Simulation summary

| compound | symmetry | case | functional | remark | result |
|---|---|---|---|---|---|
| Sn2PdMg2 (001) surface | I4_1/amd, #141 | 19.6-Å-thick slab | N12 | - | density of states within about 0.2 eV of the Fermi energy 0.354 states/eV per atom |
| Pb8Te | - | film, in (001) orientation,, ~10 Å thick, outermost Pb replaced by Sn | DFT (PBEsol) | - | density of states within about 0.2 eV of the Fermi energy 0.523 states/eV per atom |
| MgHfZrAg | P4mm | - | DFT-LDA | - | density of states within about 0.2 eV of the Fermi energy 0.519 states/eV per atom; average Fermi velocity 4.223 10⁵ m/s |
| PdPtLa2 (11-20) surface | R-3m, #166 | 4.2-Å-thick slab | rMS-RPBEl | - | density of states within about 0.2 eV of the Fermi energy 0.906 states/eV per atom |
| CaPt4Ge2 | P42/mnm | (001) surface, 7.9 Å film | DFT (PBEsol) | - | density of states within about 0.2 eV of the Fermi energy 0.431 states/eV per atom |
| FeUSi (010) surface | Pnma, #62 | 3.8-Å-thick slab | SOGGA | - | density of states within about 0.2 eV of the Fermi energy 1.428 states/eV per atom |
| ZnAgNiLa2 (001) surface | P2_1/m, #11 | 20.7-Å-thick slab | r²SCAN+rVV10 | - | density of states within about 0.2 eV of the Fermi energy 0.710 states/eV per atom |
| Ni4CoFe5 | P4/mmm, #123 | - | DFT (PBEsol) | - | density of states within about 0.2 eV of the Fermi energy 0.842 states/eV per atom; spin polarisation of the electronic states near the Fermi level -28.41 %; G_Hill 96.31 GPa; Hill Young's modulus EH 250.1 GPa; c11 378.7 GPa; c12 56.38 GPa |
| In4ZnCa5 (110) surface | P4/mmm, #123 | 8.0-Å-thick slab | DFT (PBEsol) | doubtful: the cells may differ in a second way, such as a distortion that only some of them made, so their differences needn't come from the stated change | density of states within about 0.2 eV of the Fermi energy 0.748 states/eV per atom |
| Al5Si | P-62m | (10-10) surface, 8.4 Å film | DFT-LDA | - | density of states within about 0.2 eV of the Fermi energy 0.431 states/eV per atom |
| La2Au2Al | P4/mbm | - | r2SCAN meta-GGA | - | density of states within about 0.2 eV of the Fermi energy 0.661 states/eV per atom |
| CuSrGe (110) surface | I4_1md, #109 | 7.6-Å-thick slab | r²SCAN+D3(BJ) | - | density of states within about 0.2 eV of the Fermi energy 0.627 states/eV per atom |
| AlAu2Ca (100) surface | Pnma, #62 | 7.5-Å-thick slab | HSE06 hybrid DFT | - | density of states within about 0.2 eV of the Fermi energy 0.410 states/eV per atom |
| Ir8V (100) surface | I4/mmm, #139 | 8.1-Å-thick slab | DFT (PBEsol) | - | density of states within about 0.2 eV of the Fermi energy 1.084 states/eV per atom |
| Al5Cu4Co | C2/m, #12 | - | OFR2 | - | density of states within about 0.2 eV of the Fermi energy 0.334 states/eV per atom |
| PdGeBi | C2/m | (100) surface, 8.8 Å film | r²SCAN+rVV10 | - | density of states within about 0.2 eV of the Fermi energy 0.357 states/eV per atom |